DFT results

According to r²SCAN + spin-orbit coupling, electron carriers in RbLiCrO₄ (P31c, #159) (remark: The electrons are so heavy that they may hop rather than move in bands, which the calculation assumes) has a Seebeck coefficient S at room temperature and doping concentration 1e+18 cm⁻³ of -812 μV K⁻¹, a Seebeck coefficient S at room temperature and doping concentration 1e+19 cm⁻³ of -613 μV K⁻¹, a Seebeck coefficient S at room temperature and doping concentration 1e+20 cm⁻³ of -415 μV K⁻¹ and a Seebeck coefficient S at room temperature and doping concentration 1e+21 cm⁻³ of -215 μV K⁻¹.
At the r²SCAN + spin-orbit coupling level, free holes in double perovskite Sr₂ZnWO₆ (P2₁/c, #14) shows a Seebeck coefficient S at room temperature and doping concentration 1e+18 cm⁻³ of 662 μV K⁻¹, a Seebeck coefficient S at room temperature and doping concentration 1e+19 cm⁻³ of 466 μV K⁻¹, a Seebeck coefficient S at room temperature and doping concentration 1e+20 cm⁻³ of 285 μV K⁻¹ and a Seebeck coefficient S at room temperature and doping concentration 1e+21 cm⁻³ of 134 μV K⁻¹.
According to r²SCAN + spin-orbit coupling, holes in KBrF6 (R-3m) has a Seebeck coefficient S at room temperature and doping concentration 1e+18 cm⁻³ of 710 μV K⁻¹, a Seebeck coefficient S at room temperature and doping concentration 1e+19 cm⁻³ of 512 μV K⁻¹, a Seebeck coefficient S at room temperature and doping concentration 1e+20 cm⁻³ of 317 μV K⁻¹ and a Seebeck coefficient S at room temperature and doping concentration 1e+21 cm⁻³ of 141 μV K⁻¹.
According to HSE06 + spin-orbit coupling, electron carriers in Ca₃MoO₆ (C2/m, #12) has a Seebeck coefficient S at room temperature and doping concentration 1e+18 cm⁻³ of -576 μV K⁻¹, a Seebeck coefficient S at room temperature and doping concentration 1e+19 cm⁻³ of -380 μV K⁻¹, a Seebeck coefficient S at room temperature and doping concentration 1e+20 cm⁻³ of -202 μV K⁻¹ and a Seebeck coefficient S at room temperature and doping concentration 1e+21 cm⁻³ of -92 μV K⁻¹.
According to HSE06 + spin-orbit coupling, free holes in LaAg₃S₃ (R-3, #148) has a Seebeck coefficient S at room temperature and doping concentration 1e+18 cm⁻³ of 634 μV K⁻¹, a Seebeck coefficient S at room temperature and doping concentration 1e+19 cm⁻³ of 437 μV K⁻¹, a Seebeck coefficient S at room temperature and doping concentration 1e+20 cm⁻³ of 252 μV K⁻¹ and a Seebeck coefficient S at room temperature and doping concentration 1e+21 cm⁻³ of 98 μV K⁻¹.
According to HSE06 + spin-orbit coupling, free holes in LiAlMo₂O₈ (P-1, #2) (remark: The holes are so heavy that they may hop rather than move in bands, which the calculation assumes) has a Seebeck coefficient S at room temperature and doping concentration 1e+18 cm⁻³ of 788 μV K⁻¹, a Seebeck coefficient S at room temperature and doping concentration 1e+19 cm⁻³ of 589 μV K⁻¹, a Seebeck coefficient S at room temperature and doping concentration 1e+20 cm⁻³ of 391 μV K⁻¹ and a Seebeck coefficient S at room temperature and doping concentration 1e+21 cm⁻³ of 197 μV K⁻¹.
At the r²SCAN + spin-orbit coupling level, electron carriers in LaAs₂P₃ (P2₁/m, #11) (remark: The undoped crystal's own electrons and holes change the coefficient by 10 μV/K or more up to 10²⁰ per cm³ at 300 K, up to 10²⁰ at 600 K and up to 10²⁰ at 900 K, and the second set's often at heavier doping and lower temperature too. Those values, of which some even have their sign reversed, hang on the overlap, and on giving electrons and holes the same relaxation time. r2SCAN can close a real gap. HSE06 gives these bands a gap of 0.09 eV) shows a Seebeck coefficient S at room temperature and doping concentration 1e+18 cm⁻³ of 3 μV K⁻¹, a Seebeck coefficient S at room temperature and doping concentration 1e+19 cm⁻³ of -7 μV K⁻¹, a Seebeck coefficient S at room temperature and doping concentration 1e+20 cm⁻³ of -67 μV K⁻¹ and a Seebeck coefficient S at room temperature and doping concentration 1e+21 cm⁻³ of -29 μV K⁻¹.
At the r²SCAN + spin-orbit coupling level, electron carriers in MgHg₂Se₃ (Imm2, #44) (remark: The undoped crystal's own electrons and holes change the coefficient by 10 μV/K or more up to 10¹⁸ per cm³ at 900 K, and the second set's often at heavier doping and lower temperature too. Those values hang on the gap, and on giving electrons and holes the same relaxation time. r2SCAN usually makes a gap too narrow. HSE06 gives these bands a gap of 0.88 eV) shows a Seebeck coefficient S at room temperature and doping concentration 1e+18 cm⁻³ of -166 μV K⁻¹ and a Seebeck coefficient S at room temperature and doping concentration 1e+19 cm⁻³ of -55 μV K⁻¹.
At the r²SCAN + spin-orbit coupling level, holes in V3Zn2N (P4132) (remark: The undoped crystal's own electrons and holes change the coefficient by 10 μV/K or more up to 10²¹ per cm³ at 300 K, up to 10²¹ at 600 K and up to 10²¹ at 900 K, and the second set's often at heavier doping and lower temperature too. Those values, of which some even have their sign reversed, hang on the overlap, and on giving electrons and holes the same relaxation time. r2SCAN can close a real gap. HSE06 gives these bands no gap) shows a Seebeck coefficient S at room temperature and doping concentration 1e+18 cm⁻³ of -37 μV K⁻¹, a Seebeck coefficient S at room temperature and doping concentration 1e+19 cm⁻³ of -37 μV K⁻¹, a Seebeck coefficient S at room temperature and doping concentration 1e+20 cm⁻³ of -35 μV K⁻¹ and a Seebeck coefficient S at room temperature and doping concentration 1e+21 cm⁻³ of 6 μV K⁻¹.
At the HSE06 + spin-orbit coupling level, electron carriers in Ba₄InSbO₈ (Cmmm, #65) shows a Seebeck coefficient S at room temperature and doping concentration 1e+18 cm⁻³ of -372 μV K⁻¹, a Seebeck coefficient S at room temperature and doping concentration 1e+19 cm⁻³ of -184 μV K⁻¹ and a Seebeck coefficient S at room temperature and doping concentration 1e+20 cm⁻³ of -55 μV K⁻¹.
At the HSE06 + spin-orbit coupling level, holes in Ta3O6N (Cm) shows a Seebeck coefficient S at room temperature and doping concentration 1e+18 cm⁻³ of 660 μV K⁻¹, a Seebeck coefficient S at room temperature and doping concentration 1e+19 cm⁻³ of 462 μV K⁻¹, a Seebeck coefficient S at room temperature and doping concentration 1e+20 cm⁻³ of 265 μV K⁻¹ and a Seebeck coefficient S at room temperature and doping concentration 1e+21 cm⁻³ of 72 μV K⁻¹.
At the HSE06 + spin-orbit coupling level, electron carriers in ZrIrBi (F-43m, #216) shows a Seebeck coefficient S at room temperature and doping concentration 1e+18 cm⁻³ of -242 μV K⁻¹, a Seebeck coefficient S at room temperature and doping concentration 1e+19 cm⁻³ of -91 μV K⁻¹ and a Seebeck coefficient S at room temperature and doping concentration 1e+20 cm⁻³ of -31 μV K⁻¹.
At the r²SCAN + spin-orbit coupling level, electron carriers in C₇H₅KOS (C2/c, #15) shows a Seebeck coefficient S at room temperature and doping concentration 1e+18 cm⁻³ of -569 μV K⁻¹, a Seebeck coefficient S at room temperature and doping concentration 1e+19 cm⁻³ of -372 μV K⁻¹, a Seebeck coefficient S at room temperature and doping concentration 1e+20 cm⁻³ of -181 μV K⁻¹ and a Seebeck coefficient S at room temperature and doping concentration 1e+21 cm⁻³ of -60 μV K⁻¹.
At the HSE06 + spin-orbit coupling level, electrons in AgF (P63/mmc) shows a Seebeck coefficient S at room temperature and doping concentration 1e+18 cm⁻³ of -386 μV K⁻¹, a Seebeck coefficient S at room temperature and doping concentration 1e+19 cm⁻³ of -198 μV K⁻¹ and a Seebeck coefficient S at room temperature and doping concentration 1e+20 cm⁻³ of -61 μV K⁻¹.
According to r²SCAN + spin-orbit coupling, free holes in Rb₂P₃ (Fmmm, #69) (remark: The undoped crystal's own electrons and holes change the coefficient by 10 μV/K or more up to 10¹⁸ per cm³ at 900 K, and the second set's often at heavier doping and lower temperature too. Those values hang on the gap, and on giving electrons and holes the same relaxation time. r2SCAN usually makes a gap too narrow. HSE06 gives these bands a gap of 1.35 eV) has a Seebeck coefficient S at room temperature and doping concentration 1e+18 cm⁻³ of 478 μV K⁻¹, a Seebeck coefficient S at room temperature and doping concentration 1e+19 cm⁻³ of 283 μV K⁻¹, a Seebeck coefficient S at room temperature and doping concentration 1e+20 cm⁻³ of 115 μV K⁻¹ and a Seebeck coefficient S at room temperature and doping concentration 1e+21 cm⁻³ of 33 μV K⁻¹.
According to r²SCAN + spin-orbit coupling, free holes in AgMgRhF₆ (P-31c, #163) (remark: The holes are so heavy that they may hop rather than move in bands, which the calculation assumes) has a Seebeck coefficient S at room temperature and doping concentration 1e+18 cm⁻³ of 773 μV K⁻¹, a Seebeck coefficient S at room temperature and doping concentration 1e+19 cm⁻³ of 574 μV K⁻¹, a Seebeck coefficient S at room temperature and doping concentration 1e+20 cm⁻³ of 376 μV K⁻¹ and a Seebeck coefficient S at room temperature and doping concentration 1e+21 cm⁻³ of 181 μV K⁻¹.
At the r²SCAN + spin-orbit coupling level, free holes in C₄H₁₂F₂Ga₂N₂O₈P₂ (P-1, #2) (remark: The holes are so heavy that they may hop rather than move in bands, which the calculation assumes) shows a Seebeck coefficient S at room temperature and doping concentration 1e+18 cm⁻³ of 761 μV K⁻¹, a Seebeck coefficient S at room temperature and doping concentration 1e+19 cm⁻³ of 563 μV K⁻¹, a Seebeck coefficient S at room temperature and doping concentration 1e+20 cm⁻³ of 364 μV K⁻¹ and a Seebeck coefficient S at room temperature and doping concentration 1e+21 cm⁻³ of 164 μV K⁻¹.
At the HSE06 + spin-orbit coupling level, free holes in BiMg₂InO₆ (R3, #146) shows a Seebeck coefficient S at room temperature and doping concentration 1e+18 cm⁻³ of 764 μV K⁻¹, a Seebeck coefficient S at room temperature and doping concentration 1e+19 cm⁻³ of 566 μV K⁻¹, a Seebeck coefficient S at room temperature and doping concentration 1e+20 cm⁻³ of 369 μV K⁻¹ and a Seebeck coefficient S at room temperature and doping concentration 1e+21 cm⁻³ of 180 μV K⁻¹.
At the HSE06 + spin-orbit coupling level, electron carriers in Ba₄Nb₂TeO₁₂ (R3m, #160) shows a Seebeck coefficient S at room temperature and doping concentration 1e+18 cm⁻³ of -586 μV K⁻¹, a Seebeck coefficient S at room temperature and doping concentration 1e+19 cm⁻³ of -390 μV K⁻¹, a Seebeck coefficient S at room temperature and doping concentration 1e+20 cm⁻³ of -214 μV K⁻¹ and a Seebeck coefficient S at room temperature and doping concentration 1e+21 cm⁻³ of -128 μV K⁻¹.
At the HSE06 + spin-orbit coupling level, electron carriers in alpha-SrCN₂ shows a Seebeck coefficient S at room temperature and doping concentration 1e+18 cm⁻³ of -444 μV K⁻¹, a Seebeck coefficient S at room temperature and doping concentration 1e+19 cm⁻³ of -250 μV K⁻¹, a Seebeck coefficient S at room temperature and doping concentration 1e+20 cm⁻³ of -91 μV K⁻¹ and a Seebeck coefficient S at room temperature and doping concentration 1e+21 cm⁻³ of -21 μV K⁻¹.
According to HSE06 + spin-orbit coupling, free holes in RhAsTe (P2₁3, #198) has a Seebeck coefficient S at room temperature and doping concentration 1e+18 cm⁻³ of 502 μV K⁻¹, a Seebeck coefficient S at room temperature and doping concentration 1e+19 cm⁻³ of 308 μV K⁻¹, a Seebeck coefficient S at room temperature and doping concentration 1e+20 cm⁻³ of 146 μV K⁻¹ and a Seebeck coefficient S at room temperature and doping concentration 1e+21 cm⁻³ of 50 μV K⁻¹.
At the r²SCAN + spin-orbit coupling level, free holes in MoP₄ (C2/c, #15) (remark: The undoped crystal's own electrons and holes change the coefficient by 10 μV/K or more up to 10²⁰ per cm³ at 300 K, up to 10²⁰ at 600 K and up to 10²⁰ at 900 K, and the second set's often at heavier doping and lower temperature too. Those values, of which some even have their sign reversed, hang on the overlap, and on giving electrons and holes the same relaxation time. r2SCAN can close a real gap. HSE06 gives these bands a gap of 0.03 eV) shows a Seebeck coefficient S at room temperature and doping concentration 1e+18 cm⁻³ of -14 μV K⁻¹, a Seebeck coefficient S at room temperature and doping concentration 1e+19 cm⁻³ of -13 μV K⁻¹, a Seebeck coefficient S at room temperature and doping concentration 1e+20 cm⁻³ of 0 μV K⁻¹ and a Seebeck coefficient S at room temperature and doping concentration 1e+21 cm⁻³ of 22 μV K⁻¹.
According to r²SCAN + spin-orbit coupling, electron carriers in α-WO₃ (P4/nmm, #129) (remark: The undoped crystal's own electrons and holes change the coefficient by 10 μV/K or more up to 10¹⁸ per cm³ at 900 K, and the second set's often at heavier doping and lower temperature too. Those values hang on the gap, and on giving electrons and holes the same relaxation time. r2SCAN usually makes a gap too narrow. HSE06 gives these bands a gap of 1.70 eV) has a Seebeck coefficient S at room temperature and doping concentration 1e+18 cm⁻³ of -497 μV K⁻¹, a Seebeck coefficient S at room temperature and doping concentration 1e+19 cm⁻³ of -301 μV K⁻¹, a Seebeck coefficient S at room temperature and doping concentration 1e+20 cm⁻³ of -117 μV K⁻¹ and a Seebeck coefficient S at room temperature and doping concentration 1e+21 cm⁻³ of -15 μV K⁻¹.
According to HSE06 + spin-orbit coupling, electrons in MgIn2SnAs4 (I-42m) has a Seebeck coefficient S at room temperature and doping concentration 1e+18 cm⁻³ of -157 μV K⁻¹ and a Seebeck coefficient S at room temperature and doping concentration 1e+19 cm⁻³ of -48 μV K⁻¹.
At the HSE06 + spin-orbit coupling level, electrons in AgMg2InS4 (I-42m) shows a Seebeck coefficient S at room temperature and doping concentration 1e+18 cm⁻³ of -312 μV K⁻¹, a Seebeck coefficient S at room temperature and doping concentration 1e+19 cm⁻³ of -135 μV K⁻¹ and a Seebeck coefficient S at room temperature and doping concentration 1e+20 cm⁻³ of -36 μV K⁻¹.
At the HSE06 + spin-orbit coupling level, free holes in K₂MoO₂S₂ (C2/c, #15) shows a Seebeck coefficient S at room temperature and doping concentration 1e+18 cm⁻³ of 648 μV K⁻¹, a Seebeck coefficient S at room temperature and doping concentration 1e+19 cm⁻³ of 449 μV K⁻¹, a Seebeck coefficient S at room temperature and doping concentration 1e+20 cm⁻³ of 251 μV K⁻¹ and a Seebeck coefficient S at room temperature and doping concentration 1e+21 cm⁻³ of 69 μV K⁻¹.
At the r²SCAN + spin-orbit coupling level, electrons in SrYAl3O7 (Cmm2) shows a Seebeck coefficient S at room temperature and doping concentration 1e+18 cm⁻³ of -397 μV K⁻¹, a Seebeck coefficient S at room temperature and doping concentration 1e+19 cm⁻³ of -207 μV K⁻¹ and a Seebeck coefficient S at room temperature and doping concentration 1e+20 cm⁻³ of -66 μV K⁻¹.
At the r²SCAN + spin-orbit coupling level, electron carriers in LiNdGe (P-62m, #189) (remark: The undoped crystal's own electrons and holes change the coefficient by 10 μV/K or more up to 10¹⁹ per cm³ at 300 K, up to 10²⁰ at 600 K and up to 10²⁰ at 900 K, and the second set's often at heavier doping and lower temperature too. Those values hang on the overlap, and on giving electrons and holes the same relaxation time. r2SCAN can close a real gap. In the DFT code and without spin-orbit coupling, HSE06 gives these bands no gap) shows a Seebeck coefficient S at room temperature and doping concentration 1e+18 cm⁻³ of -57 μV K⁻¹, a Seebeck coefficient S at room temperature and doping concentration 1e+19 cm⁻³ of -77 μV K⁻¹, a Seebeck coefficient S at room temperature and doping concentration 1e+20 cm⁻³ of -51 μV K⁻¹ and a Seebeck coefficient S at room temperature and doping concentration 1e+21 cm⁻³ of -10 μV K⁻¹.
At the r²SCAN + spin-orbit coupling level, free holes in CaHgO₂ (R-3m, #166) shows a Seebeck coefficient S at room temperature and doping concentration 1e+18 cm⁻³ of 555 μV K⁻¹, a Seebeck coefficient S at room temperature and doping concentration 1e+19 cm⁻³ of 360 μV K⁻¹, a Seebeck coefficient S at room temperature and doping concentration 1e+20 cm⁻³ of 184 μV K⁻¹ and a Seebeck coefficient S at room temperature and doping concentration 1e+21 cm⁻³ of 82 μV K⁻¹.
At the HSE06 + spin-orbit coupling level, electron carriers in Al₂SnS₄ (Cccm, #66) shows a Seebeck coefficient S at room temperature and doping concentration 1e+18 cm⁻³ of -489 μV K⁻¹, a Seebeck coefficient S at room temperature and doping concentration 1e+19 cm⁻³ of -293 μV K⁻¹, a Seebeck coefficient S at room temperature and doping concentration 1e+20 cm⁻³ of -116 μV K⁻¹ and a Seebeck coefficient S at room temperature and doping concentration 1e+21 cm⁻³ of -55 μV K⁻¹.
At the r²SCAN + spin-orbit coupling level, electron carriers in LaInS₃ (Pnma, #62) shows a Seebeck coefficient S at room temperature and doping concentration 1e+18 cm⁻³ of -497 μV K⁻¹, a Seebeck coefficient S at room temperature and doping concentration 1e+19 cm⁻³ of -301 μV K⁻¹, a Seebeck coefficient S at room temperature and doping concentration 1e+20 cm⁻³ of -130 μV K⁻¹ and a Seebeck coefficient S at room temperature and doping concentration 1e+21 cm⁻³ of -21 μV K⁻¹.
At the HSE06 + spin-orbit coupling level, free holes in YAgO₂ (P6₃/mmc, #194) shows a Seebeck coefficient S at room temperature and doping concentration 1e+18 cm⁻³ of 800 μV K⁻¹, a Seebeck coefficient S at room temperature and doping concentration 1e+19 cm⁻³ of 602 μV K⁻¹, a Seebeck coefficient S at room temperature and doping concentration 1e+20 cm⁻³ of 403 μV K⁻¹ and a Seebeck coefficient S at room temperature and doping concentration 1e+21 cm⁻³ of 203 μV K⁻¹.